DFT results

compound & space group & functional & Debye temperature derived from elastic moduli [K] \\
\hline
tetragonal ScGa2AlN4 & P-42m, no. 111 & PBEsol & 581.3 \\